Calculated properties

third transition state in the aqueous cleavage of the Si-O bond of SiF3-OSi(OH)3 (a cluster model of SiO2) by H3PO4 with H3O⁺, 3 further explicit waters, etchant at 1 mol/L, its parts already together, associative path; at this point: H transfer | B3LYP-D4/C-PCM (remark: a structure keeps a stray imaginary mode; the vibrations don't confirm a saddle) | Si–O(leaving group) distance 1.827 Å | magnitude of the imaginary wavenumber 27 1/cm
second intermediate in the aqueous cleavage of the Si-O bond of Si(OSiH3)2(OH)-OSiH3 (a cluster model of SiO2) by water (helped by NH4⁺), 3 further explicit waters, etchant at 1 mol/L, associative path; at this point: adduct | B3LYP-D4/C-PCM | Si–O(leaving group) distance 2.006 Å
first transition state in the aqueous cleavage of the Si-O bond of Si(OH)3-OCH3 (a cluster model of deposited SiO2) by OH⁻, 3 further explicit waters, etchant at 1 mol/L, associative path; at this point: Si-O forms | B3LYP-D4/C-PCM | Si–O(leaving group) distance 1.674 Å | magnitude of the imaginary wavenumber 177 1/cm | Si-O distance (forming bond) 2.387 Å | bond angle between the attacking and departing groups 175 °
the intermediate in the aqueous cleavage of the Si-O bond of Si(OH)-O at a corner of the cube Si8O12, whose other corners bear H (a cluster model of SiO2) by H3PO4, 3 further explicit waters, etchant at 1 mol/L, associative path; at this point: adduct | B3LYP-D4/C-PCM | Si–O(leaving group) distance 1.718 Å
product complex of the gas-phase ligand exchange Pt(acac)2 + SiH2Cl2 → Pt(acac)Cl + SiH2ClOC(CH3)(CHC(CH3)(O)), singlet; acac: acetylacetonate | ωB97X-D3(BJ) | r(Si–O) for the bond made in the reaction 1.71 Å | MBO of the Si–O bond that forms in the reaction 1.59
gaseous SiO⁻, doublet, anion of: silicon monoxide | ωB97X-D3(BJ) (remark: more diffuse functions might bind the anion more) | Si–O separation 1.554 Å
third transition state in the aqueous cleavage of the Si-O bond of Si(OPO(OH)2)(OSiH3)2-OSiH3 (a cluster model of SiO2) by acid hydrolysis with H3O⁺, 3 further explicit waters, etchant at 1 mol/L, associative path; at this point: Si-O breaks and H transfer | B3LYP-D4/C-PCM | Si–O(leaving group) distance 2.062 Å | magnitude of the imaginary wavenumber 373 1/cm
second intermediate in the cleavage of the Si–O bond of the SiO2 cluster model Si(OH)F2-OSi(OH)3 by HF2⁻ in aqueous solution, 3 further explicit waters, etchant at 1 mol/L, associative path; at this point: adduct | B3LYP-D4/C-PCM | Si–O(leaving group) distance 1.737 Å
gas-phase formation of SiH(CH3)2(OCH3) and CH4 from SiH(CH3)3 and CH3OH by protonolysis | ωB97X-D3(BJ) | newly formed Si–O bond distance in product 1 1.65 Å | Mayer's bond order for the new silicon-oxygen bond in the first-listed product 1.12 | Hirshfeld stockholder charge on the first product's silicon atom 0.41 e | H-C distance (new bond, second product) 1.10 Å | Mayer bond order of the new H-C bond in the second product 1.00
third transition state in the aqueous cleavage of the Si-O bond of Si(OH)3-OHf(OH)3 (a cluster model of a silicate of Hf) by HF, 3 further explicit waters, etchant at 1 mol/L, associative path; at this point: Si-O breaks | B3LYP-D4/C-PCM | Si–O(leaving group) distance 2.569 Å | magnitude of the imaginary wavenumber 79 1/cm
the second transition state in the aqueous cleavage of the Si-O bond of SiF3-OSi(OH)2F (a cluster model of SiO2) by water, 3 further explicit waters, in pure water, associative path; at this point: H transfer | B3LYP-D4/C-PCM | Si–O(leaving group) distance 1.650 Å | magnitude of the imaginary wavenumber 516 1/cm
the intermediate in the aqueous cleavage of the Si-O bond of Si(OSiH3)2F-OSiH3 (a cluster model of SiO2) by HF, 3 further explicit waters, etchant at 1 mol/L, associative path; at this point: adduct | B3LYP-D4/C-PCM | Si–O(leaving group) distance 1.679 Å
intermediate in the aqueous cleavage of the Si-O bond of Si(OH)3-OSn(OH)3 (a cluster model of a silicate of Sn) by HF, 3 further explicit waters, etchant at 1 mol/L, associative path; at this point: adduct | B3LYP-D4/C-PCM | Si–O(leaving group) distance 1.814 Å | interatomic distance between Si and F in the new bond 1.711 Å | angle between the newly formed bond and the leaving-group bond 179 °
first transition state in the aqueous cleavage of the Si-O bond of Si(OH)3-OAl(OH)2(H2O) (a cluster model of a silicate of Al) by water, 3 further explicit waters, in pure water, associative path; at this point: Si-O forms and H transfer | B3LYP-D4/C-PCM | Si–O(leaving group) distance 1.750 Å | magnitude of the imaginary wavenumber 145 1/cm | Si-O distance (forming bond) 2.308 Å | bond angle between the attacking and departing groups 180 °
the second intermediate in the aqueous cleavage of the Si-O bond of SiH3-OSiH3 (a cluster model of hydrogen silsesquioxane) by acid hydrolysis with H3O⁺, 3 further explicit waters, etchant at 1 mol/L, associative path; at this point: adduct | B3LYP-D4/C-PCM | Si–O(leaving group) distance 1.895 Å
second intermediate in the aqueous cleavage of the Si-O bond of Si(OH)-O at a corner of the prism Si6O9, on the edge between its two triangles, whose other corners bear H (a cluster model of SiO2) by acid hydrolysis with H3O⁺, 3 further explicit waters, etchant at 1 mol/L, associative path; at this point: adduct | B3LYP-D4/C-PCM | Si–O(leaving group) distance 1.916 Å